First-principles data

| Compound | Symmetry | System | Functional | Remark | Result |
|---|---|---|---|---|---|
| the gas-phase reaction BiCl2(hmds) → BiCl2 + hmds | - | hmds: bis(trimethylsilyl)amido | a collision-limit estimate on r2SCAN-D4//PBE0-D3(BJ) | not checked against measurements | log10 of an upper bound on the high-pressure rate constant in s⁻¹ at 200 °C -5.8; log10 of an upper bound on the high-pressure rate constant in s⁻¹ at 300 °C -1.1; log10 of an upper bound on the high-pressure rate constant in s⁻¹ at 400 °C 2.1 |
| rhombohedral diantimony tritelluride | No. 166 | Na at the Sb position | r2SCAN+rVV10 | - | nearest-neighbor Na-Te distance (charge state -2) 3.07 angstrom; displacement of Na from the lattice site in charge state -2 0.01 angstrom |
| BHF2* on Ru(0001) | - | - | r2SCAN+rVV10//rev-vdW-DF2 | the same calculation in rev-vdW-DF2 missed its lab check on binding energies | adsorption Gibbs free energy ΔG_ads(T, p) at T = 200 °C and p = 10 Pa, harmonic approximation -0.17 eV; adsorption Gibbs free energy ΔG_ads(T, p) at T = 300 °C and p = 10 Pa, harmonic approximation 0.06 eV; adsorption Gibbs free energy ΔG_ads(T, p) at T = 400 °C and p = 10 Pa, harmonic approximation 0.29 eV |
| non-crystalline In–Ga–Zn oxide with [In]:[Ga]:[Zn] = 3:1:1 | - | O atom (bonded to 4 In; 3.32 Å from the defect) at an O vacancy holding one H (charge -1; as H on metal; the missing O was bonded to 2 In and 1 Ga; nearest metals Ga at 1.9 Å, In at 2.2 Å, In at 2.5 Å, In at 3.5 Å and In at 3.7 Å) | DFT (r2SCAN) | such values missed their lab check; a learned potential made the glass; it may ionize in a larger cell; metals trap two of the electrons, and in HSE06 such forms are almost never as stable as charge +1 | ¹⁷O NMR quadrupolar coupling parameter C_Q 2.65 MHz; asymmetry η_Q of the quadrupole coupling tensor 0.35 |
| β-ZrF4(100) with one added ZrF4 unit | - | ligand transfer F* + Hhfac → hfac* + HF, which hands hfac to the added Zr atom (originally bonded to 6 F), 1.54 nm² cell | RPBE//r2SCAN+rVV10 | r2SCAN+rVV10 missed its lab check on barriers; a lower path may exist; includes a rearrangement after desorption; the saddle may be that of another motion | max_(i<j) (E_j − E_i) along the reaction path, including desorption 1.09 eV |
| clean W(110) | - | reaction Hf(NEtMe)4 → C12H31HfN4* + H* (by C-H scission; Hf(NEtMe)4 = tetrakis(ethylmethylamido)hafnium) at a full inhibitor layer of 3-hexyne (bound by hexyne → C6H9* + ½ H2; 3.4 per nm²), 1.48 nm² supercell, gas pressure 10 Pa | transition-state theory on optB88-vdW//r2SCAN+rVV10 | not checked against measurements; assumes that the H is carried off; with estimated vibrations | log10 of the site-normalized net reaction rate in s⁻¹ at 150 °C, with competing channels neglected -19.5; log10 of the site-normalized net reaction rate in s⁻¹ at 250 °C, with competing channels neglected -17.2; log10 of the site-normalized net reaction rate in s⁻¹ at 350 °C, with competing channels neglected -15.6 |
| C (carbon) | No. 227 | tensile axis ∥ [100], all other σ_ij = 0 | DFT-PBEsol | - | true axial stress σ_t under 1% tensile strain 10.3 GPa; true axial stress σ_t under 2.5% tensile strain 25.5 GPa; true axial stress σ_t under 5% tensile strain 50.0 GPa; true axial stress σ_t under 7.5% tensile strain 73.1 GPa; true axial stress σ_t under 10% tensile strain 94.7 GPa; true axial stress σ_t under 12.5% tensile strain 114.8 GPa |
| gas-phase reaction SnMe3(iBu) → SnMe3 + iBu | - | - | PBE0-D3(BJ) | - | Sn-C bond length to the leaving ligand in the reactant 2.162 angstrom; summed Wiberg-Mayer bond order to the departing ligand 0.86; compliance-based force constant of the bond that breaks 203 N/m; QTAIM charge of the leaving ligand in the reactant -0.38 e; vertical electronic dissociation energy (unrelaxed fragments) 316 kJ mol⁻¹ |
| wurtzite GaN | P63mc | interstitial Ga, charge +2, spin 1/2, about C3v symmetry, nucleus: N with 4 Ga at 1.93 to 1.95 Å, 5.85 Å from the atom with the most spin, mean of 3 alike | PBEsol on HSE06 geometries | the sign means little, as η is near 1 | ¹⁴N quadrupole coupling constant e²qQ/h 0.11 MHz |
| LiGe | No. 88 | crystal structure from r2SCAN | r2SCAN+SOC + Boltzmann transport with a constant mean free path | the same calculation in r2SCAN missed its lab check; its Fermi surface is small, so slight doping could change this greatly | single-band carrier concentration at 295 K from the absolute value of the mean R_H 0.129 ×10²² cm⁻³; μ_Hall/ℓ (T = 295 K, MFP ℓ in nm) 3.06 cm² V⁻¹ s⁻¹ |
| epitaxial Ru strained to the in-plane lattice of Pd(110) | - | - | r2SCAN+rVV10 | this method missed its lab check on wetting; the program warned about an electronic state; the slab's magnetism may be an artefact | differential formation energy per atom of monolayer 1, unstrained bulk metal reference (wetting if negative) 1.07 eV; incremental formation energy per atom of layer 2 vs. unstrained bulk metal 0.24 eV; incremental formation energy per atom of layer 3 vs. unstrained bulk metal 0.16 eV; energy per unit area to cover the bare substrate with one monolayer taken from the bulk metal 1.60 J m-2; −E_ads per atom for the first monolayer, relative to free atoms (positive = bound) 5.60 eV |
| the gas-phase reaction SiCl2(CH3)2 → SiCl2(CH2)(CH3) + H | - | - | r2SCAN-D4//PBE0-D3(BJ) | not checked against measurements | enthalpy of reaction at 298 K 409.4 kJ mol⁻¹ |
| plasma-free ALD of Mo metal on Mo(110) by successive pulses of MoCl4, O2 and H2 | - | doses: 10 Pa for 2 s then 100 Pa for 10 s then 100 Pa for 10 s, with 5 s purges | a mean-field microkinetic model on optB88-vdW//rev-vdW-DF2 (worse than guessing on published processes) | this model missed its lab check; saturation is unsure, as dense layers rebuild the surface; no growth of Mo; that may be false, as this functional puts deposition too far uphill | net areal density of Mo atoms added per cycle at 400 °C 0.00 atoms/nm² |
| chlorine substituting for oxygen in amorphous indium zinc oxide with In:Zn = 1:3 | - | site-averaged, E_F at the CBM, relative to ½Cl2 and ½O2 | hybrid DFT (HSE06) | a learned potential made the glass; not checked against measurements; the sites that gave a value needn't be typical; some sites trap no further electrons; some of its traps are shallow in r2SCAN, and may ionise in a larger cell | formation energy at charge -1 4.16 eV |
| polar orthorhombic (Pca21) ZrO2 with Lu on 6.25% of the cation sites and Nb on 6.25% of the cation sites | - | zero pressure, single Zr28Lu2Nb2O64 SQS realization, uniform (no nucleation or domain walls) switching via Pbcm with through-plane O displacement past the cations | DFT (LDA) | not checked against measurements | switching barrier E_b 127.2 meV per formula unit; ΔE(reversed − initial), same dopant site occupancy 0.2 meV per formula unit; spontaneous polarization P_s (half the switched charge along c) 65.9 μC cm⁻² |
| the reaction SiH3N(CH3)2* → N(CH3)2* + SiH3* on Si-terminated IrSi(011) (axes b < a < c) | - | - | r2SCAN+rVV10//rev-vdW-DF2 | the same calculation in rev-vdW-DF2 missed its lab check; a pose with a barely broken bond is lower; it probably has a faster way to split; only an estimate, as no saddle converged | activation barrier relative to the adsorbed reactant 0.20 eV |